Computed values

Ti6MoCo5 in Immm, substitutional Nb on the Ti site (Nb_Ti) (8-fold site), substitution level 1/12; r2SCAN; electronic DOS in a window of about ±0.4 eV centered on the Fermi energy 0.597 states/eV per atom; spin polarisation near the Fermi level 56.89 %; net spin magnetisation per cell 7.009 μB; largest atomic spin magnetic moment 1.282 μB
Hf2Nb3C5 in C2/m; optB88-vdW; electronic DOS in a window of about ±0.4 eV centered on the Fermi energy 0.298 states/eV per atom
Ti4C2SbP in P-6m2; optB86b-vdW; electronic DOS in a window of about ±0.4 eV centered on the Fermi energy 0.518 states/eV per atom
Mn5Si3-type Y5Si3, substitutional Pd on the Si site (Pd_Si), substitution level 1/12; HSEsol; electronic DOS in a window of about ±0.4 eV centered on the Fermi energy 0.495 states/eV per atom
titanium disilicide (TiSi2) in P3212; PBEsol; electronic DOS in a window of about ±0.4 eV centered on the Fermi energy 0.412 states/eV per atom
PtPdAuGa in P4mm; LDA; electronic DOS in a window of about ±0.4 eV centered on the Fermi energy 0.282 states/eV per atom
UPS in P4/nmm, substitutional As on the S site (As_S), substitution level 1/8; PBEsol; electronic DOS in a window of about ±0.4 eV centered on the Fermi energy 1.621 states/eV per atom; spin polarisation near the Fermi level 59.34 %; net spin magnetisation per cell 14.62 μB; largest atomic spin magnetic moment 1.637 μB
La2Ni2Sn in P4/mbm, neutral vacancy on the Ni sublattice (V_Ni), supercell size: 30 atoms; r2SCAN; electronic DOS in a window of about ±0.4 eV centered on the Fermi energy 0.701 states/eV per atom